With r²SCAN, we obtain for interstitial oxygen in an m-HfO2(010) stack contacted on both sides by TiN(001) electrodes, with an O excess of 7.5 nm⁻² (in the electrode, 2.4 Å from interface 1, 9.4×10¹³ cm⁻²) (remark: one site in one model; the defect moves or rebonds away from this site) a distance from the O atom to its nearest bonded neighbour, Ti of 2.09 Å and an atoms-in-molecules (AIM) net charge on the oxygen atom of -1.41 e.
Calculations on O on N's site in a stack of orthorhombic Hf0.5Zr0.5O2 between TiN(111) electrodes with 5.6 more O per nm² (electrode side of interface 1, 3.5 Å from the interface, 6 Ti neighbours, 6.3×10¹³ /cm²) with r²SCAN (remark: one site in one model) yield a distance from the O atom to its nearest bonded neighbour, Ti of 2.22 Å and an atoms-in-molecules (AIM) net charge on the oxygen atom of -1.45 e.